Calculated properties

Task: estimate the B3LYP-D4/C-PCM result for the intermediate in the aqueous cleavage of the Zr-N bond of ZrF3-NH2 (a cluster model of the oxidised surface of a nitride of Zr) by HF with H3O⁺ (3 further explicit waters, etchant at 1 mol/L, its parts already together, a path on which the metal first binds the new group; at this point: with the bond whole and a new group other than water on the metal).
Answer: Zr-N distance (bond to the leaving group) 2.358 Å, Zr-O distance (new bond) 2.241 Å and angle between the new bond and the bond to the leaving group 85 degrees